[r2SCAN] Ba2V5As5 in I4/m: energy of formation = -0.79 eV per atom
[r2SCAN] monoclinic MgSi5 in P21/m, no. 11: energy of formation = 0.02 eV per atom
[r2SCAN] Co3Ni in I4/mmm: energy of formation = 0.00 eV per atom
[r2SCAN+U] SnV2O5 in C2/c: energy of formation = -2.28 eV per atom
[r2SCAN+rVV10] trigonal Ni3P2 in P-3m1, no. 164, no spin: energy of formation = -0.37 eV per atom
[r2SCAN+rVV10] triclinic BiO5Y2 in P1, no. 1: energy of formation = -2.91 eV per atom
[r2SCAN+rVV10] In2Ge2Te5 in P1: energy of formation = -0.23 eV per atom
[r2SCAN+rVV10] tetragonal GeSTe in I4/mmm, no. 139: energy of formation = -0.02 eV per atom
[r2SCAN+rVV10] ZnGeSiO5 in P2/c: energy of formation = -2.19 eV per atom
[r2SCAN+rVV10] tetragonal Au2Te6U in I4/mmm, no. 139: energy of formation = -0.27 eV per atom
[r2SCAN+rVV10] orthorhombic CoS6TiW2 in Pbcm, no. 57: energy of formation = -0.98 eV per atom
[r2SCAN] tetragonal C5Fe2GeTi5 in P4/mmm, no. 123: energy of formation = -0.72 eV per atom